crystal & case & theory & remark & result \\
\hline
magnesium-doped silicon (Fd-3m) with a substitutional dopant concentration of 3.9×10²⁰ cm⁻³ (0.781 at.%) & neutral dopants in a periodic supercell, undoped r2SCAN lattice parameters, without SOC & DFT (r2SCAN) & not checked against measurements; its carriers are neither clearly free nor bound; the valence band edge is ill-defined & energy of the lowest minority-spin VBM-derived level relative to the undoped VBM -0.168 eV; VBM spectral weight in the lowest of its split levels (minority spin) 64 %; energy shift on doping of the second-lowest component of the split valence band maximum in the minority-spin channel 0.457 eV; spectral weight of the second-lowest VBM-derived level (minority spin) 34 % \\
MgZnO$_2$ (Pmc2₁) with 6.25% Ge substitution for Zn (1.3×10²¹ cm⁻³) & ordered alloy, charge-neutral dopants repeated periodically, cell at the pristine-host r2SCAN lattice, dopant site symmetry m (Cs), spin-orbit omitted & LAK on r²SCAN geometries & not checked against measurements; another form is close in energy, and other methods may prefer it & doping-induced shift of the lowest VBM-derived level -0.218 eV; spectral weight carried by the lowest component of the split valence band maximum 14 %; E$_v$(doped) − E$_v$(undoped) for the second-lowest sublevel of the split edge 0.055 eV; spectral weight carried by the second-lowest component of the split valence band maximum 65 % \\